| Compound | System | Method | Remark | Result |
|---|---|---|---|---|
| H-terminated Si(100)-(2×1) (one H per dimer atom) | etch step Br2(g) → Br (held as an anion, near the surface but with no covalent bond to it) + Br (on a further Si and a further Si), with the surface's Si-Si parted (the first reaction of Br2 near the Si-Si back bond of (*Si)2(*SiH)SiBr), supercell cross-section 1.18 nm² | r2SCAN+rVV10 | this method missed its lab check on barriers; another bond may react more easily | activation energy from the adsorbed state 0.37 eV; energy of the transition state with respect to the infinitely separated reactants 0.00 eV; energy barrier for the reverse reaction 0.05 eV; overall energy barrier (largest rise from any state to a later one) 0.37 eV |
| bare α-quartz SiO2(0001), closed by siloxane bridges | etch step (*O)2SiF2 + HF(g) + H2O(g) → (*O)SiF3 + *OH + H2O(g) (HF breaking the Si-O back bond, with H2O as the proton's relay; once the site has reacted with 2 HF), 1.44 nm² cell | rev-vdW-DF2//r2SCAN+rVV10 | r2SCAN+rVV10 missed its lab check on barriers | activation energy from the adsorbed state 0.29 eV; energy of the transition state with respect to the infinitely separated reactants -0.52 eV; reverse barrier from the adsorbed products 0.40 eV |
| bare Ge(100) with asymmetric dimers in a p(2×2) arrangement | reaction AlMe2(OiPr) → AlMe(OiPr)* + Me* (dissociative adsorption), periodic surface cell, 1.28 nm² | r2SCAN+rVV10 | this method missed its lab check on barriers; no saddle was found; the barrier from the intact adsorbed state is unknown | Ea from the start of the path 0.00 eV |
| β-Si3N4(0001) with 6.0 OH and 6.0 NH per nm² | etch step (*N)2(*NH)SiF + HF(g) + HF(g) → (*N)(*NH)SiF2 + *NH + HF(g) (HF breaking the Si-N back bond (to *N), with a second HF as the proton's relay), 1.50 nm² cell | HSE06-D3(BJ)//r2SCAN+rVV10 with a CCSD(T) cluster correction | r2SCAN+rVV10 missed its lab check on barriers; the surface is metastable, as it has a lower form | activation energy from the adsorbed state 1.42 eV |